First-principles data

Formula	Space group	Case	Theory	Calculated band gap [eV]	measured
ordered Si0.5Ge2.5N4	No. 6	-0.5% uniaxial strain along [010]	DFT (PBEsol)	2.52	-
LuNbO4 (lutetium niobate)	No. 115	-	DFT (PBE)	1.48	-
zirconium platinum silicide (ZrPtSi)	No. 216	-1% biaxial strain in the (001) plane	HSE03	1.54	-
ordered Ge0.5Sn0.5O2	No. 216	-	PBE+SOC	2.08	-
tungsten chromium nitride (W3CrN4)	No. 156	on the lattice of W3MoN4	DFT (PBE)	0.00	-
iron gallium nitride (Fe2GaN3)	No. 44	-1.2% biaxial strain in the (100) plane	DFT (PBEsol)	0.00	-
In2Ge2O7	Fd-3m	-	DFT (PBEsol)	0.98	In2Ge2O7 (C2/m): band gap 4.43 eV
GaS	-	sheet, +1.2% biaxial strain in its plane	HSEsol	2.98	-
TiO2 (titanium dioxide)	No. 180	-1% biaxial strain in the (10-10) plane	B3LYP	5.15	unstrained TiO2 (phase not stated): band gap 3.03 eV (0 K, direct)
lithium tin molybdenum oxide (Li2SnMoO6)	No. 148	-	TPSS	2.56	-
Cd2SeTe	P3m1	+2.4% biaxial strain in the (0001) plane	DFT (LDA)	0.16	-
HfO6SiSn	No. 3	+1% biaxial strain in the (001) plane	DFT (PBEsol)	3.26	-
N4Pb2Si	No. 6	-	revTPSS	0.00	-
ordered Sc0.5In0.5N	No. 12	+1% biaxial strain in the (001) plane	RPBE	1.85	-
intermetallic Mn6IrPd	No. 187	-0.8% uniaxial strain along [0001]	LDA (VWN)	0.00	-
MoSTe	R3m	-	r2SCAN+D3(BJ)	0.59	-